{"compound": "NbC", "space_group": "P6₃/mmc, no. 194", "method": "PBEsol", "calculated E_gap [eV]": 0.00, "observed": "NbC (phase not stated): band gap = 0 eV (a metal, no gap)"}
{"compound": "ReV", "space_group": "Pm-3m, no. 221", "method": "r2SCAN", "calculated E_gap [eV]": 0.00}
{"compound": "ZnAg₄Sr", "space_group": "P-6m2, no. 187", "system": "(0001) in-plane biaxial strain of +3%, no out-of-plane cell relaxation", "method": "HISS", "calculated E_gap [eV]": 0.00}
{"compound": "Al₄PAsSb₂", "space_group": "Cm, no. 8", "method": "HSE06", "calculated E_gap [eV]": 1.50}